[r2SCAN] rutile-type iridium dioxide: density = 11.54 g/cm³, mean distance to the nearest neighbour = 1.968 Å, lattice constant a = 4.507 Å, lattice constant c = 3.178 Å, shortest distance from Ir to another atom = 1.968 Å [measured: density = 11.66 g/cm³ (tetragonal), a = 4.49, c = 3.14 Å (rutile)]
[PBE] Mn2Cd2N (Cmmm, no. 65): net moment = 0.00 μB per atom
[PBE] ZnFeSe2 (P-4m2, no. 115) (remark: not the ground state; doubtful: it includes the strain energy of another functional's geometry): energy of formation = -0.23 eV per atom
[LDA] Co2IrAg (Pmm2, no. 25) (remark: doubtful: it includes the strain energy of another functional's geometry): energy of formation = 0.39 eV per atom